DFT results

- the aqueous oxidation of the Si-Si bond of SiH(OH)-Si on an edge of a ten-atom cage cut from silicon and capped with H, as on a (100) face (a cluster model of silicon) by ClO⁻, 3 further explicit waters, etchant at 1 mol/L, multistep oxidation: ωB97M-V/SMD//B3LYP-D4 (remark: this method missed its lab check) electronic energy of the pre-reaction complex with respect to the separated reactants -54.4 kJ/mol, electronic energy of the first transition state (Si-O bond formation) relative to the separated reactants -37.7 kJ/mol, electronic energy of the adduct intermediate relative to the separated reactants -57.5 kJ/mol, electronic energy of the second transition state relative to the separated reactants (Si-O forms, Si-Si breaks and O-Cl breaks) -38.3 kJ/mol, electronic energy of the post-reaction complex with respect to the separated reactants -542.0 kJ/mol
- transition state of the gas-phase protolysis RuCp2 + CH3CH2OH → Ru(CH3CH2O)Cp + CpH, on the S = 0 spin surface: ωB97X-D3(BJ) length of the Ru-C bond being cleaved 2.23 Å, MBO(Ru–C) for the breaking bond 1.09, length of the H-O bond being cleaved 1.32 Å, MBO(H–O) for the breaking bond 0.31, distance between the Ru and O atoms of the bond being made 2.04 Å, Mayer bond order (MBO) of the Ru–O bond being formed 0.42
- GaP, Cd–Mg complex (Cd_Ga–Mg_Ga), charge -1, spin 1/2, about Cs symmetry, nucleus: P with 2 Ga at 2.30 to 2.31 Å, 1 Mg at 2.49 Å and 1 Cd at 2.52 Å, with the most spin: DD-PBE0 on HSE06 geometries (remark: the isotropic part lacks core polarization) isotropic hfcc a(³¹P) 43.2 MHz, axial hyperfine parameter b of phosphorus-31 (with A∥ = a + 2b) 106 MHz
- fluorine-passivated Si(100)-2×1 surface with one fluorine atom on each dimer atom, etch step (*Si)2(*SiF)SiF → the surface without it + SiF2(g) (SiF2 leaving, with its neighbour's F; biaxially strained by -2%), simulation cell of 1.14 nm²: HSE06-D3(BJ)//r2SCAN+rVV10 (remark: r2SCAN+rVV10 missed its lab check on desorption; for the first to leave a perfect terrace) ΔEr (final state: separated products) 4.58 eV